amorphous Si3N4 film surface with NH2 and NH site densities of 4.3 and 4.3 nm⁻², respectively, reaction N-H* + Si2H6 → N-SiH3* + SiH4, cell footprint 1.16 nm² by r²SCAN+rVV10 (remark: one patch of a glass that a learned potential made; the slab has a lower form) => QTAIM charge of the reacting N atom at the transition state -1.76 e, QTAIM charge of the reacting H atom at the transition state 0.41 e